Simulation summary

[WC] Ba3SrN2FBr in Pm (remark: doubtful: it includes the strain energy of another functional's geometry): Ba4N2FBr–Sr4N2FBr mixing energy (R-3m endmembers as reference) = 8.941 meV/atom